Simulation summary

PET-OMat-S (machine-learned potential) run on rhombohedral Sn2Au7Cs4 in R-3m, #166 finished: formation energy per atom = -0.40 eV per atom